Boltzmann equation in r2SCAN gives barium ditelluride (BaTe2) (I4/mcm) a wave-like tunneling fraction of the lattice thermal conductivity at room temperature from the Boltzmann transport equation with r2SCAN of 7.00 %, a max/min LTC anisotropy at room temperature (DFT-r2SCAN + BTE) of 1.02, a lattice thermal conductivity along the least conductive direction at room temperature (BTE, r2SCAN) of 1.39 W/(m K), a mode-averaged phonon linewidth normalized by frequency at room temperature with the r2SCAN meta-GGA of 2.7 % and an isotropic average of the lattice thermal conductivity at room temperature at the r2SCAN level of 1.41 W/(m K).